Calculations on As on Si's site next to a vacancy of Si in 4H-SiC in P63mc (4H polytype, charge -1, spin 1, on the quasi-cubic site of Si and the quasi-cubic site of Si, about C1 symmetry, nucleus: C with 3 Si at 1.83 to 1.84 Å, with the most spin) with PBEsol on HSE06 geometries yield an isotropic ¹³C hyperfine coupling constant of 46.0 MHz, a dipolar part of the ¹³C hyperfine interaction, (A∥ − A_iso)/2 of 24.5 MHz and a Voronoi atomic spin population ρ of 0.573 electrons.
With DD-PBE0 on HSE06 geometries, we obtain for a C self-interstitial in carbon in Fd-3m, cubic (charge +1, spin 1/2, about D2 symmetry, nucleus: C with 4 C at 1.52 to 1.55 Å, 2.45 Å from the atom with the most spin, mean of 4 alike) an isotropic ¹³C hyperfine coupling constant of 4.87 MHz, a dipolar part of the ¹³C hyperfine interaction, (A∥ − A_iso)/2 of 0.77 MHz and a Voronoi atomic spin population ρ of 0.001 electrons.